Calculated properties

Calculations on a Ga atom (bonded to 4 O; 3.57 Å from the defect) at an O vacancy holding two H (charge 0; as two H on metals; the missing O was bonded to 1 In, 1 Ga and 1 Zn; nearest metals Ga at 1.7 Å, Zn at 1.8 Å, In at 2.7 Å, Zn at 2.8 Å and In at 3.5 Å) in a-InGaZnO₄ at a low density of 5.24 g/cm³ with r²SCAN (remark: such values missed their lab check; a learned potential made the glass) yield a nuclear quadrupole coupling constant C_Q of ⁷¹Ga of 10.5 MHz and an asymmetry parameter of the nuclear quadrupole interaction of 0.55.